compound	case	theory	Bader charge on the adsorbate (net) [e]	work-function difference between the surface with and without the adsorbate [eV]	highest harmonic wavenumber of the adsorbate [cm-1]
Ru(C6H6)(chd) adsorbed on Ru(0001) precovered with 7.5 O per nm²	1.59 nm² cell, chd: 1,3-cyclohexadiene	rev-vdW-DF2	0.25	-1.59	3084